DFT results

Formula & Symmetry & Case & Functional & Remark & Result \\
\hline
MoReS4 & Pm & sheet, 2 layers & WC & - & density of states N(E) averaged over approximately EF ± 0.2 eV 0.480 states/eV per atom \\
millerite (NiS) & R3m, no. 160 & (11-20) surface plane, 14.1 Å film & optB86b-vdW & - & density of states N(E) averaged over approximately EF ± 0.2 eV 0.422 states/eV per atom \\
orthorhombic Nb1 Si6 Ta2 & C222, no. 21 & (001) surface plane, 13.2 Å film & DFT (r2SCAN) & - & density of states N(E) averaged over approximately EF ± 0.2 eV 0.634 states/eV per atom \\
HfTiSi2 & - & (100) film, about 7 Å thick (on the ordered crystal's own axes) & DFT (LDA) & - & density of states N(E) averaged over approximately EF ± 0.2 eV 0.605 states/eV per atom \\
β-WP₂ & - & (010) surface plane, 22.3 Å film & DFT-PBEsol & - & density of states N(E) averaged over approximately EF ± 0.2 eV 0.290 states/eV per atom \\
Cu3Ni & Pm-3m & (111) surface, 4.1 Å film & DFT (r2SCAN) & doubtful & density of states N(E) averaged over approximately EF ± 0.2 eV 0.609 states/eV per atom \\
orthorhombic Ti1 W1 & Cmmm, no. 65 & (010) surface plane, 6.8 Å film & DFT (r2SCAN) & - & density of states N(E) averaged over approximately EF ± 0.2 eV 1.570 states/eV per atom \\
orthorhombic B2 Fe1 Mn1 & Pmn2₁, no. 31 & (100) surface plane, 7.4 Å film & DFT-PBEsol & - & density of states N(E) averaged over approximately EF ± 0.2 eV 0.496 states/eV per atom; spin polarisation of the electronic states near the Fermi level -55.37 %; maximum atom-resolved spin moment 2.477 Bohr magnetons \\
cubic Pd1 Sb2 & Pa-3, no. 205 & (001) surface plane, 6.6 Å film & DFT-PBE & doubtful & density of states N(E) averaged over approximately EF ± 0.2 eV 0.304 states/eV per atom \\
orthorhombic C5 Nb1 Ta2 V2 & Immm, no. 71 & (010) surface plane, 8.8 Å film & rev-vdW-DF2 & - & density of states N(E) averaged over approximately EF ± 0.2 eV 0.475 states/eV per atom \\
Mo & Im-3m & (111) surface, 7.3 Å film & DFT (r2SCAN) & - & density of states N(E) averaged over approximately EF ± 0.2 eV 0.923 states/eV per atom \\
rhombohedral C1 Ge1 Pb2 & R3m, no. 160 & (11-20) surface plane, 8.2 Å film & DFT-PBEsol & - & density of states N(E) averaged over approximately EF ± 0.2 eV 0.377 states/eV per atom \\
trigonal Cr1 Mn3 Te4 & P-3m1, no. 164 & (10-10) surface plane, 7.1 Å film & DFT-PBEsol & not the ground state; doubtful & density of states N(E) averaged over approximately EF ± 0.2 eV 0.738 states/eV per atom; spin polarisation of the electronic states near the Fermi level 12.09 % \\
monoclinic C6 Ta5 V1 & C2/m, no. 12 & (100) surface plane, 6.6 Å film & DFT (LDA) & - & density of states N(E) averaged over approximately EF ± 0.2 eV 0.437 states/eV per atom \\
alpha-AgF₂ & - & nanosheet, 2 layers & DFT (LDA) & - & density of states N(E) averaged over approximately EF ± 0.2 eV 0.569 states/eV per atom \\
tetragonal Cs1 Mn2 P2 & I4/mmm, no. 139 & (101) surface plane, 7.4 Å film & DFT (LDA) & - & density of states N(E) averaged over approximately EF ± 0.2 eV 0.505 states/eV per atom; spin polarisation of the electronic states near the Fermi level -42.86 %; maximum atom-resolved spin moment 3.375 Bohr magnetons \\